Simulation summary

NbRuGa2 in I-4m2, on the lattice of NbRuAl2 by PBEsol (remark: without LO-TO splitting) → highest optical phonon frequency at Γ 232 1/cm